tetragonal SnO₂ (#136), rutile-type structure, in shear on (110) along [001], other stresses relaxed by r²SCAN -> stored elastic energy under 21% shear deformation 157.9 meV atom⁻¹, stored elastic energy under 24.5% shear deformation 210.3 meV atom⁻¹, stored elastic energy under 28% shear deformation 267.1 meV atom⁻¹, stored elastic energy under 31.5% shear deformation 324.6 meV atom⁻¹
cubic AuAl₂ (#225), fluorite-type structure, in shear on (001) along [110], other stresses relaxed by r²SCAN (remark: past the first instability in r2SCAN) -> stored elastic energy under 14% shear deformation 61.7 meV atom⁻¹, stored elastic energy under 17.5% shear deformation 96.6 meV atom⁻¹, stored elastic energy under 21% shear deformation 138.7 meV atom⁻¹, stored elastic energy under 22.8% shear deformation 162.1 meV atom⁻¹, stored elastic energy under 24.5% shear deformation 186.1 meV atom⁻¹, stored elastic energy under 26.2% shear deformation 209.4 meV atom⁻¹
InP (#216), periodically ordered alloy containing 1 Al_In per 8 In lattice sites, neutral In7AlP8 cell of symmetry F-43m, in tension along [111], other stresses relaxed by r²SCAN -> stored elastic energy at 15% elongation 173.4 meV atom⁻¹, stored elastic energy at 16.3% elongation 198.9 meV atom⁻¹, stored elastic energy at 17.5% elongation 222.0 meV atom⁻¹, stored elastic energy at 18.8% elongation 245.9 meV atom⁻¹, stored elastic energy at 20% elongation 268.8 meV atom⁻¹
Ru (P63/mmc), ordered alloy with V on 1 of 16 Ru sites, neutral Ru15V cell of symmetry P-6m2, in tension along [0001], other stresses relaxed by r²SCAN -> stored elastic energy at 10.5% elongation 210.2 meV atom⁻¹, stored elastic energy at 11.1% elongation 229.5 meV atom⁻¹, stored elastic energy at 12.5% elongation 277.4 meV atom⁻¹, stored elastic energy at 15% elongation 356.9 meV atom⁻¹
cubic ZrC (#225), in tension along [111], other stresses relaxed by r²SCAN -> stored elastic energy at 15% elongation 337.3 meV atom⁻¹
cubic ZrN (#225), in biaxial tension in (100), equal strains in the plane, free along its normal by r²SCAN (remark: past the first instability in r2SCAN) -> strain energy E_s at biaxial strain ε = 10% 319.0 meV atom⁻¹, strain energy E_s at biaxial strain ε = 12% 427.9 meV atom⁻¹, strain energy E_s at biaxial strain ε = 14% 541.5 meV atom⁻¹, strain energy E_s at biaxial strain ε = 16% 656.5 meV atom⁻¹, strain energy E_s at biaxial strain ε = 18% 771.9 meV atom⁻¹, strain energy E_s at biaxial strain ε = 20% 885.9 meV atom⁻¹
cubic RhAl (#221), in shear on (110) along [001], other stresses relaxed by r²SCAN -> stored elastic energy under 1.4% shear deformation 1.0 meV atom⁻¹, stored elastic energy under 3.5% shear deformation 6.1 meV atom⁻¹, stored elastic energy under 7% shear deformation 24.1 meV atom⁻¹, stored elastic energy under 10.5% shear deformation 52.2 meV atom⁻¹, stored elastic energy under 14% shear deformation 89.0 meV atom⁻¹, stored elastic energy under 17.5% shear deformation 132.1 meV atom⁻¹
hexagonal Pd₂Si (#189), Fe2P-type structure, in tension along [0001], other stresses relaxed by r²SCAN (remark: past the first instability in r2SCAN) -> stored elastic energy at 12.5% elongation 51.5 meV atom⁻¹, stored elastic energy at 15% elongation 75.0 meV atom⁻¹, stored elastic energy at 17.5% elongation 102.7 meV atom⁻¹, stored elastic energy at 20% elongation 134.4 meV atom⁻¹, stored elastic energy at 22.5% elongation 169.3 meV atom⁻¹, stored elastic energy at 25% elongation 207.1 meV atom⁻¹
TiAl (P4/mmm), L10 structure, in uniaxial strain normal to (001), lateral lattice held by r²SCAN (remark: run without spin, though a magnetic state lies lower at the highest stress; past the first instability in r2SCAN) -> stored elastic energy at 42% elongation 897.3 meV atom⁻¹
cubic Al₃Sc (#221), L12 structure, in uniaxial strain normal to (100), lateral lattice held by r²SCAN (remark: past the first instability in r2SCAN) -> stored elastic energy at 33% elongation 523.6 meV atom⁻¹, stored elastic energy at 36% elongation 583.7 meV atom⁻¹
Mo (#229), periodically ordered alloy containing 1 Fe_Mo per 16 Mo lattice sites, neutral Mo15Fe cell of symmetry Pm-3m, in tension along [100], other stresses relaxed by r²SCAN -> stored elastic energy at 1% elongation 1.7 meV atom⁻¹, stored elastic energy at 2.5% elongation 10.7 meV atom⁻¹, stored elastic energy at 5% elongation 40.3 meV atom⁻¹, stored elastic energy at 7.5% elongation 85.1 meV atom⁻¹, stored elastic energy at 10% elongation 141.2 meV atom⁻¹, stored elastic energy at 11.2% elongation 171.9 meV atom⁻¹
PdSi (Pnma), MnP-type structure, axes b < a < c, in shear on (001) along [010], other stresses relaxed by r²SCAN (remark: the structure may change to another form before the highest stress) -> stored elastic energy under 11.4% shear deformation 46.4 meV atom⁻¹, stored elastic energy under 12.2% shear deformation 52.4 meV atom⁻¹, stored elastic energy under 14% shear deformation 63.7 meV atom⁻¹
Ni (Fm-3m), in shear on (111) along [-1-12], other stresses relaxed by GGA-PBEsol (remark: past the first instability in PBEsol) -> stored elastic energy under 17.5% shear deformation 92.8 meV atom⁻¹, stored elastic energy under 21% shear deformation 130.5 meV atom⁻¹, stored elastic energy under 24.5% shear deformation 170.7 meV atom⁻¹, stored elastic energy under 28% shear deformation 211.9 meV atom⁻¹, stored elastic energy under 31.5% shear deformation 252.4 meV atom⁻¹
hexagonal Co (#194), in uniaxial strain normal to (10-10), lateral lattice held by GGA-PBEsol -> stored elastic energy at 1.2% elongation 1.9 meV atom⁻¹, stored elastic energy at 3% elongation 11.3 meV atom⁻¹, stored elastic energy at 6% elongation 41.7 meV atom⁻¹, stored elastic energy at 9% elongation 86.6 meV atom⁻¹, stored elastic energy at 12% elongation 142.4 meV atom⁻¹
cubic SiC (#216), in shear on (110) along [001], other stresses relaxed by r²SCAN -> stored elastic energy under 1.4% shear deformation 1.7 meV atom⁻¹, stored elastic energy under 3.5% shear deformation 10.4 meV atom⁻¹, stored elastic energy under 7% shear deformation 41.4 meV atom⁻¹, stored elastic energy under 10.5% shear deformation 93.0 meV atom⁻¹, stored elastic energy under 14% shear deformation 164.6 meV atom⁻¹, stored elastic energy under 17.5% shear deformation 255.7 meV atom⁻¹
BeSe (F-43m), in shear on (111) along [1-10], other stresses relaxed by r²SCAN -> stored elastic energy under 1.4% shear deformation 0.5 meV atom⁻¹, stored elastic energy under 3.5% shear deformation 3.1 meV atom⁻¹, stored elastic energy under 7% shear deformation 12.4 meV atom⁻¹, stored elastic energy under 10.5% shear deformation 27.4 meV atom⁻¹, stored elastic energy under 14% shear deformation 48.0 meV atom⁻¹, stored elastic energy under 17.5% shear deformation 73.4 meV atom⁻¹